First-principles data

HfWO4 [I-4m2] | DFT-r2SCAN | N(E) within ~0.2 eV of E_F 0.373 states/eV per atom
PtPd2Ni [Pmm2] | DFT-PBEsol | N(E) within ~0.2 eV of E_F 1.618 states/eV per atom | mean magnitude of the group velocity on the Fermi surface 2.491 10⁵ m/s | spin polarization near the Fermi level -43.81 % | largest atomic spin magnetic moment 0.828 μB
Ga2BiCl [P-6m2] | optB88-vdW | N(E) within ~0.2 eV of E_F 0.274 states/eV per atom
Sr2NbTiO6 [P4/mmm], [110], [001] shear strain component = +1.5% | DFT-PBE | N(E) within ~0.2 eV of E_F 0.204 states/eV per atom | strain energy 0.752 meV per atom | shear stress 1.255 GPa
B2 ScAg [Pm-3m] | DFT-PBE | N(E) within ~0.2 eV of E_F 0.851 states/eV per atom | mean magnitude of the group velocity on the Fermi surface 4.344 10⁵ m/s | ħω_p (directional average) 4.810 eV | product of resistivity and electron mean free path, averaged over directions 10.76 10⁻¹⁶ Ω m²
Nb4MoN5 [R-3m], at 10 GPa | PW91 (remark: doubtful) | N(E) within ~0.2 eV of E_F 0.476 states/eV per atom
Si2SeCTe5 [P3m1] | DFT-r2SCAN (remark: doubtful) | N(E) within ~0.2 eV of E_F 0.144 states/eV per atom
AgIn2 [I4/mcm] | DFT-PBEsol | N(E) within ~0.2 eV of E_F 0.375 states/eV per atom
NiNbS4 [P-6m2] | DFT (LDA) | N(E) within ~0.2 eV of E_F 0.549 states/eV per atom
CoNiPI [P3m1] | DFT (LDA) (remark: doubtful) | N(E) within ~0.2 eV of E_F 0.665 states/eV per atom
Cu4PdNiSn2 [Pmm2] | DFT-PBEsol | N(E) within ~0.2 eV of E_F 0.393 states/eV per atom
AlBi2FeO6 [C2/m] | DFT-r2SCAN | N(E) within ~0.2 eV of E_F 0.252 states/eV per atom | spin polarization near the Fermi level -52.15 % | largest atomic spin magnetic moment 2.364 μB
B2 TiNi [Pm-3m] | DFT-PBEsol | N(E) within ~0.2 eV of E_F 1.367 states/eV per atom | mean magnitude of the group velocity on the Fermi surface 3.460 10⁵ m/s
PbPd3Se4 [Pmmm] | DFT-PBE | N(E) within ~0.2 eV of E_F 0.492 states/eV per atom
HgSnSTe [P4/mmm], at 4 GPa | DFT-r2SCAN | N(E) within ~0.2 eV of E_F 0.227 states/eV per atom | mean magnitude of the group velocity on the Fermi surface 8.471 10⁵ m/s
Ni2CuAl5 [Pm] | DFT-PBE | N(E) within ~0.2 eV of E_F 0.359 states/eV per atom
Ti3P2S3 [P-62m], -1.5% equibiaxial strain in (0001), other strain components zero | DFT-PBE | N(E) within ~0.2 eV of E_F 0.300 states/eV per atom | strain energy 8.024 meV per atom | mean in-plane stress σ_∥ (positive = tensile) -5.118 GPa
ordered Ta0.75Nb0.25C [Pmm2] | WC | N(E) within ~0.2 eV of E_F 0.844 states/eV per atom
Cu3Au-type PdCu3 | DFT-PBE | N(E) within ~0.2 eV of E_F 0.369 states/eV per atom | mean magnitude of the group velocity on the Fermi surface 7.058 10⁵ m/s
LaTiO2Se [P4/mmm] | PW91+U | N(E) within ~0.2 eV of E_F 0.393 states/eV per atom
FeMnCdPb [P4mm] | DFT-PBEsol | N(E) within ~0.2 eV of E_F 0.879 states/eV per atom | mean magnitude of the group velocity on the Fermi surface 2.647 10⁵ m/s | spin polarization near the Fermi level -62.56 % | largest atomic spin magnetic moment 3.513 μB
Ti [Fm-3m] | DFT-PBEsol | N(E) within ~0.2 eV of E_F 1.643 states/eV per atom | mean magnitude of the group velocity on the Fermi surface 3.571 10⁵ m/s | Hill-averaged shear modulus G_H 37.89 GPa | E_VRH 102.4 GPa | elastic constant C11 140.5 GPa | elastic constant C12 102.4 GPa; vs expt.: Ti (α hcp, P63/mmc): shear modulus = 43 GPa; Ti (α, hcp, P63/mmc): Young's modulus = 116 GPa (annealed)
HfCrN2 [P3m1], lattice fixed to that of HfWN2 | DFT-r2SCAN | N(E) within ~0.2 eV of E_F 0.591 states/eV per atom | mean magnitude of the group velocity on the Fermi surface 2.902 10⁵ m/s | spin polarization near the Fermi level -19.83 % | largest atomic spin magnetic moment 3.047 μB
HfTa2Si6 [C222], +2.4% equibiaxial strain in (010), other strain components zero | DFT-PBE | N(E) within ~0.2 eV of E_F 0.232 states/eV per atom | strain energy 23.25 meV per atom | mean in-plane stress σ_∥ (positive = tensile) 9.733 GPa
Si5C3Ge2 [Imm2] | DFT-PBE | N(E) within ~0.2 eV of E_F 0.151 states/eV per atom
Ag3Au3GaSb [R3m] | DFT-PBEsol | N(E) within ~0.2 eV of E_F 0.254 states/eV per atom
TiCrCSi [R3m], -1.5% uniaxial strain parallel to [0001] | DFT-PBEsol | N(E) within ~0.2 eV of E_F 0.916 states/eV per atom | mean magnitude of the group velocity on the Fermi surface 2.341 10⁵ m/s | strain energy 1.817 meV per atom | σ (uniaxial, tension positive) -3.522 GPa
NiS [P4/nmm], at 2 GPa | AM05 | N(E) within ~0.2 eV of E_F 1.061 states/eV per atom | mean magnitude of the group velocity on the Fermi surface 3.362 10⁵ m/s
AuSbTe2 [R3m], biaxially strained by -1.5% in the (0001) plane | DFT-PBE | N(E) within ~0.2 eV of E_F 0.599 states/eV per atom | mean magnitude of the group velocity on the Fermi surface 7.999 10⁵ m/s | mean in-plane stress σ_∥ (positive = tensile) -0.646 GPa
C3Si5 [Amm2] | PW91 | N(E) within ~0.2 eV of E_F 0.224 states/eV per atom
ZrTaSi4 [F222] | DFT (LDA) | N(E) within ~0.2 eV of E_F 0.215 states/eV per atom
Hf2Zr2CN3 [R-3m], biaxially strained by -1.5% in the (0001) plane | DFT-PBE | N(E) within ~0.2 eV of E_F 0.283 states/eV per atom | strain energy 8.457 meV per atom | mean in-plane stress σ_∥ (positive = tensile) -7.528 GPa